{"formula": "clean α-Al₂O₃(0001) surface", "case": "surface Al atom (bonded to 3 O, and to F of the adsorbate; 0.2 Å above the adsorbate-free surface's top heavy atom) beside intact adsorbed CF3COOH, coverage 0.73 × 10¹⁴ cm⁻²", "xc": "HSE06 ΔSCF on r2SCAN+rVV10 geometries", "remark": "its lab check passed, but had no case like this; at best metastable, as a reacted form is lower; a bond of the surface opens", "ΔEB(Al 2p3/2) relative to the substrate line [eV]": 0.36}
{"formula": "β-Si₃N₄ (0001) with surface densities of 6.0 nm⁻² for NH₂ and 6.0 nm⁻² for NH", "case": "Al atom (in AlCl2; bonded to 2 Cl, and to 3 N of the surface) of the adsorbed product of the step N-H* + AlCl3 → N-AlCl2* + HCl, coverage 0.67 × 10¹⁴ cm⁻²", "xc": "PBEsol ΔSCF on r2SCAN+rVV10 geometries", "remark": "not checked against measurements; the product may have lower forms", "Al 2p3/2 binding energy shift relative to Al bonded to 3 Cl in gas-phase AlCl₃ [eV]": -4.26}
{"formula": "bare (101̄0) face of AlN", "case": "surface Al atom (bonded to 3 N, and to F of the adsorbate; 0.1 Å below the adsorbate-free surface's top heavy atom) beside intact adsorbed SF6, coverage 1.08 × 10¹⁴ cm⁻²", "xc": "HSE06 ΔSCF on r2SCAN+rVV10 geometries", "remark": "its lab check passed, but had no case like this; at best metastable, as a reacted form is lower", "ΔEB(Al 2p3/2) relative to the substrate line [eV]": 0.98}
{"formula": "distorted cubic TaN(100) without adsorbates", "case": "Al atom (bonded to 3 C, and to N of the surface) of intact adsorbed AlMe3, coverage 0.65 × 10¹⁴ cm⁻²", "xc": "PBEsol ΔSCF on r2SCAN+rVV10 geometries", "remark": "not checked against measurements; the thin slab distorts; the surface is metastable, as it has a lower form; the slab is probably too thin, so it may be 0.4 eV off", "core-level Al 2p3/2 binding-energy shift (relative to Al bonded to 3 C in gaseous AlMe3, after adding the adsorbate-free surface's work function) [eV]": -2.15}
{"formula": "bare (110) face of RuAl", "case": "surface Al atom (bonded to 6 Ru and 2 Al, and to O of the adsorbate; level with the adsorbate-free surface's top heavy atom; one of 2 alike) beside reacted RuO4 (split into O2Ru (on Al and Ru) and 2 × O (on Al and Ru)), coverage 1.00 × 10¹⁴ cm⁻²", "xc": "r2SCAN ΔSCF on r2SCAN+rVV10 geometries", "remark": "its lab check passed, but had no case like this; other products may be lower", "ΔEB(Al 2p3/2) relative to the substrate line [eV]": 0.37, "Al 2p3/2 XPS shift due to initial-state effects, measured from the substrate's own peak [eV]": 0.32, "final-state (screening) contribution to the Al 2p3/2 binding energy shift from the substrate line [eV]": 0.05}
{"formula": "clean Si(100)-p(2×2) surface with asymmetric dimers", "case": "Al atom (bonded to C and 2 Cl, and to Si of the surface) of intact adsorbed AlMeCl2, coverage 0.85 × 10¹⁴ cm⁻²", "xc": "HSE06 ΔSCF on r2SCAN+rVV10 geometries", "remark": "not checked against measurements; at best metastable, as a reacted form is lower", "core-level Al 2p3/2 binding-energy shift (relative to Al bonded to C and 2 Cl in gaseous AlMeCl2) [eV]": -2.18}
{"formula": "bare (110) face of NiAl", "case": "Al atom (bonded to 2 C and Cl, and to Ni of the surface) of intact adsorbed AlMe2Cl, coverage 1.08 × 10¹⁴ cm⁻²", "xc": "r2SCAN ΔSCF on r2SCAN+rVV10 geometries", "remark": "its lab check passed, but had no case like this", "ΔEB(Al 2p3/2) relative to the substrate line [eV]": 0.07, "Al 2p3/2 XPS shift due to initial-state effects, measured from the substrate's own peak [eV]": -0.50, "final-state (screening) contribution to the Al 2p3/2 binding energy shift from the substrate line [eV]": 0.57}
{"formula": "clean Co(0001) surface", "case": "Al atom (in AlCl; bonded to Cl, and to 3 Co of the surface) of reacted AlCl3 (split into AlCl (on Co) and 2 × Cl (on Co)), coverage 1.19 × 10¹⁴ cm⁻²", "xc": "PBEsol ΔSCF on r2SCAN+rVV10 geometries", "remark": "not checked against measurements; other products may be lower", "aluminum 2p3/2 core-electron binding energy shift (ΔCEBE) from Al bonded to 3 Cl in gaseous AlCl₃, after addition of the work function of the surface without adsorbate [eV]": -4.28}
{"formula": "(101)-oriented α-cristobalite SiO₂ with a single-silanol surface concentration of 4.9 × 10¹⁴ cm⁻²", "case": "Al atom (in AlCl3; bonded to 3 Cl, and to O of the surface; one of 2 alike) of reacted Al2Cl6 (split into 2 × AlCl3 (on O)), coverage 0.61 × 10¹⁴ cm⁻²", "xc": "HSE06 ΔSCF on r2SCAN+rVV10 geometries", "remark": "not checked against measurements; other products may be lower", "Al 2p3/2 binding energy shift relative to Al bonded to 4 Cl in gas-phase Al₂Cl₆ [eV]": -1.85}
{"formula": "gaseous tris(dimethylamido)aluminium dimer ([Al(NMe2)3]2)", "case": "Al atom (bonded to 4 N; one of 2 alike), isolated molecular species", "xc": "RPBE ΔSCF on r2SCAN+rVV10 geometries", "remark": "its lab check passed, but lacked some of these elements", "Al 2p3/2 binding energy shift relative to Al bonded to 3 Cl in gas-phase AlCl₃ [eV]": -4.08}